Calculated properties

At the GGA-PBEsol level, an iodine dopant on a sulfur site in a sheet of HfSSe (I doping level: 25%) shows a vertical height h between the lowest and highest atoms of 3.642 Å, a doped-site bond distance d_avg, averaged over the 3 nearest neighbours of 2.959 Å and a change in the in-plane area per atom of 0.414 %.